{"compound": "hexagonal GeO₂", "system": "Y at the Ge position, charge +2, spin 3/2, about C1 symmetry, nucleus: O with 2 Ge at 1.75 to 1.76 Å, 5.41 Å from the atom with the most spin", "method": "DFT-HSE06", "remark": "a lower, rearranged state exists; a state with opposed spins is lower; the ground state is unsure", "net p spin on the atom (in its PAW sphere) [electrons]": 0.020}
{"compound": "beta-Si₃N₄", "system": "Os at the Si position, charge -1, spin 1/2, about Cs symmetry, nucleus: N with 3 Si at 1.72 to 1.75 Å, 4.55 Å from the atom with the most spin, mean of 2 alike", "method": "DFT-HSE06", "net p spin on the atom (in its PAW sphere) [electrons]": 0.005}
{"compound": "monoclinic HfO₂", "system": "defect pair of Ba at the Hf position and a F interstitial defect, charge 0, spin 1/2, about C1 symmetry, nucleus: O with 3 Hf at 2.06 to 2.18 Å and 1 Ba at 2.52 Å, 4.79 Å from the atom with the most spin", "method": "DFT-HSE06", "remark": "a lower, rearranged state exists", "net p spin on the atom (in its PAW sphere) [electrons]": 0.012}
{"compound": "ZrHfO₄", "space_group": "Pc", "system": "Sb at the Hf position, polar orthorhombic phase, Hf and Zr in alternate (001) planes, charge 0, spin 1/2, about C1 symmetry, nucleus: O with 2 Zr at 2.16 to 2.27 Å, 1 Sb at 2.17 Å and 1 Hf at 2.25 Å, 2.17 Å from the atom with the most spin", "method": "DFT-HSE06", "remark": "this charge is never the stable one", "net p spin on the atom (in its PAW sphere) [electrons]": 0.094}
{"compound": "monoclinic Ga₂O₃", "system": "Se at the O position, charge +1, spin 1/2, on the O site with 3 Ga at a mean 1.91 Å, about C1 symmetry, nucleus: O with 3 Ga at 1.88 to 2.03 Å, 2.56 Å from the atom with the most spin", "method": "DFT-HSE06", "remark": "this charge is never the stable one", "net p spin on the atom (in its PAW sphere) [electrons]": 0.184}
{"compound": "wurtzite GaN", "space_group": "P63mc", "system": "Fe on Ga's site next to interstitial N, charge -1, spin 3/2, about Cs symmetry, nucleus: N with 1 N at 1.39 Å, 2 Ga at 1.86 to 2.03 Å and 1 Fe at 1.91 Å, part of the defect, 1.91 Å from the atom with the most spin, mean of 2 alike", "method": "DFT-HSE06", "net p spin on the atom (in its PAW sphere) [electrons]": -0.106}
{"compound": "low quartz (SiO₂)", "system": "defect pair of S at the O position and a missing O atom, charge +1, spin 1/2, about C1 symmetry, nucleus: O with 2 Si at 1.61 to 1.62 Å, 3.19 Å from the atom with the most spin", "method": "DFT-HSE06", "remark": "this charge is never the stable one", "net p spin on the atom (in its PAW sphere) [electrons]": 0.007}
{"compound": "sapphire (Al₂O₃)", "system": "defect pair of La at the Al position and La at the Al position, charge +1, spin 1/2, about C1 symmetry, nucleus: O with 2 Al at 1.88 to 1.94 Å and 2 La at 2.20 to 2.41 Å, 2.16 Å from the atom with the most spin", "method": "DFT-HSE06", "net p spin on the atom (in its PAW sphere) [electrons]": 0.342}
{"compound": "sinoite (Si₂N₂O)", "system": "defect pair of F at the O position and O on the N site, charge +1, spin 1/2, about C1 symmetry, nucleus: O with 2 Si at 1.60 to 1.63 Å, 3.78 Å from the atom with the most spin", "method": "DFT-HSE06", "remark": "this charge is never the stable one", "net p spin on the atom (in its PAW sphere) [electrons]": 0.002}
{"compound": "hexagonal La₂O₃", "system": "Co at the La position, charge +3, spin 5/2, about Cs symmetry, nucleus: O with 1 Co at 1.80 Å and 3 La at 2.59 to 2.75 Å, 1.8 Å from the atom with the most spin, mean of 2 alike", "method": "DFT-HSE06", "remark": "a lower, rearranged state exists", "net p spin on the atom (in its PAW sphere) [electrons]": 0.368}
{"compound": "MgO", "space_group": "Fm3̄m", "system": "defect pair of Na at the Mg position and a missing Mg atom, charge 0, spin 3/2, about Cs symmetry, nucleus: O with 5 Mg at 2.13 to 2.22 Å, 2.9 Å from the atom with the most spin", "method": "DFT-HSE06", "net p spin on the atom (in its PAW sphere) [electrons]": 0.614}
{"compound": "HfSiO₄", "space_group": "I4₁/amd", "system": "Mn at the Hf position, charge -1, spin 2, about C2v symmetry, nucleus: O with 1 Si at 1.60 Å and 1 Hf at 2.01 Å, 2.58 Å from the atom with the most spin, mean of 2 alike", "method": "DFT-HSE06", "net p spin on the atom (in its PAW sphere) [electrons]": 0.016}
{"compound": "rutile TiO₂", "space_group": "P4₂/mnm", "system": "Cr at the Ti position, charge 0, spin 1, about C2 symmetry, nucleus: O with 2 Ti at 1.90 to 2.01 Å and 1 Cr at 1.93 Å, 1.93 Å from the atom with the most spin, mean of 2 alike", "method": "DFT-HSE06", "net p spin on the atom (in its PAW sphere) [electrons]": -0.007}
{"compound": "monoclinic ZrO2", "space_group": "P21/c", "system": "Ge on Zr's site next to La on Zr's site, charge 0, spin 1/2, about C1 symmetry, nucleus: O with 3 Zr at 2.13 to 2.18 Å and 1 O at 2.15 Å, with the most spin", "method": "DFT-HSE06", "remark": "a lower, rearranged state exists", "net p spin on the atom (in its PAW sphere) [electrons]": 0.476}
{"compound": "cubic Y₂O₃", "system": "oxygen–yttrium divacancy, charge 0, spin 1/2, on the Y site with 6 O at a mean 2.28 Å, about C1 symmetry, nucleus: O with 4 Y at 2.28 to 2.32 Å, 2.81 Å from the atom with the most spin", "method": "DFT-HSE06", "remark": "this charge is never the stable one", "net p spin on the atom (in its PAW sphere) [electrons]": 0.055}
{"compound": "tetragonal rutile SnO₂", "system": "Cr at the Sn position, charge -1, spin 3/2, about D2h symmetry, nucleus: O with 1 Cr at 2.02 Å and 2 Sn at 2.04 Å, 2.02 Å from the atom with the most spin, mean of 2 alike", "method": "DFT-HSE06", "net p spin on the atom (in its PAW sphere) [electrons]": -0.005}
{"compound": "2H-AlN", "system": "defect pair of Ca at the Al position and Ti at the Al position, charge +1, spin 1/2, about C1 symmetry, nucleus: N with 3 Al at 1.90 to 1.94 Å and 1 Ca at 2.21 Å, with the most spin", "method": "DFT-HSE06", "net p spin on the atom (in its PAW sphere) [electrons]": 0.494}
{"compound": "cubic In₂O₃", "system": "defect pair of N at the O position and Zn at the In position, charge +2, spin 1, on the In site with 6 O at a mean 2.19 Å, about C1 symmetry, nucleus: N with 1 O at 1.26 Å and 1 Zn at 2.21 Å, part of the defect and with the most spin", "method": "DFT-HSE06", "net p spin on the atom (in its PAW sphere) [electrons]": 0.809}